DFT results

We ran HSE on a pair made of a Ge substitutional on Si and the Si vacancy in 4H-CSi (hexagonal–hexagonal Si site pair, spin magnetic moment 2 μB at charge 0 and 3 μB at charge -1, in a higher-lying local minimum at charge 0) (remark: the same atoms are lower as another defect; may be a broken-symmetry spin state; the pair isn't bound at some charges; such energies were too low in their lab check) and found that its vertical emission energy for radiative capture of an electron by the defect in charge state 0 is 1.64 eV, its vertical electron photoionization energy of the defect in charge state -1 is 2.11 eV, its vertical emission energy for radiative capture of a hole by the defect in charge state -1 is 1.03 eV and its vertical photoionization energy for hole emission from charge state 0 is 1.50 eV.

We ran HSE on a pair made of substitutional Bi and a Si self-interstitial in Si (total spin moment of 1 μB in the +2 charge state and 0 μB in the +1 charge state, with a metastable structure in the +1 charge state) (remark: one charge is never the lowest (negative U); it has rearranged away from the named sites; the pair isn't bound at some charges; such energies were too low in their lab check) and found that its vertical emission energy for radiative capture of an electron by the defect in charge state +2 is 0.50 eV, its vertical electron photoionization energy of the defect in charge state +1 is 0.96 eV, its vertical emission energy for radiative capture of a hole by the defect in charge state +1 is 0.18 eV and its vertical photoionization energy for hole emission from charge state +2 is 0.64 eV.